Crystal	Symmetry	Case	Theory	Remark	ΔHf [eV atom⁻¹]	measured
NiCdO4	Imma	-	PBEsol	-	-0.6	-
CrVO4	Imma	-	PBE	-	-2.1	-
B6P	R-3m	-	PET-OMAD-S (machine-learned potential)	-	-0.3	formation enthalpy -129.7 kJ/mol, or -0.19204 eV/atom (298 K, from white phosphorus; uncertainty up to 25 kcal/mol; assumed Debye temperature used, vapour equilibrium)
HfZr3C2N2	Cm	-	TPSS	doubtful: it includes the strain energy of another functional's geometry	-1.5	-
HfZr3S8	Pm	-	MACE-MPA-0 (machine-learned potential)	-	-1.5	-
TiVO4	I-4m2	-	PBE	doubtful: it includes the strain energy of another functional's geometry	-2.6	-
Sr2SnPbO6	Fm-3m	-	MACE-MPA-0+D3(BJ) (machine-learned potential)	-	-2.2	-
ScTeCl	-	free-standing 2D crystal	PBE	-	-1.4	-
InVTe4	P-6m2	-	PBE+D3(BJ)	-	-0.1	-
ZrGeSi2O8	Pm	-	PBEsol	doubtful: it includes the strain energy of another functional's geometry	-2.6	-
half-Heusler CePtBi	-	-	PBEsol	-	-0.9	-
Na2PbGeS4	C2/m	-	PBE	-	-0.6	-
Al2TaPO8	P2	-	r2SCAN+rVV10	doubtful: it includes the strain energy of another functional's geometry	-2.9	-
Ga2AlN3	P63mc	-	PBE	doubtful: it includes the strain energy of another functional's geometry	-0.8	-
TaNbC2	Fd-3m	-	PBEsol	-	-0.7	-
Cs2Fe3ZrF12	R-3m	-	PBE	-	-2.6	-